First-principles data

Formula  Space group  Case  Method  Remark  Result  expt.
Ti6Ge5  Ibam  (010) surface  the study of adsorption in BEEF-vdW (on RPBE's structures)  -  BEEF-vdW ensemble spread of the O* binding energy 0.35 eV  -
CdCuAgSiS4(001)  #82  -  r²SCAN+rVV10  may be polar  surface energy γ 1.31 J m-2  -
hcp Tm(0001)  #194  -  r²SCAN+D4  -  work function φ 3.41 eV  Tm (P63/mmc): work function 3.1 eV (polycrystal)
Ta2Te3  #12  -  vdW-DF3-opt2  -  magnetic moment 0.00 μ_B/atom  -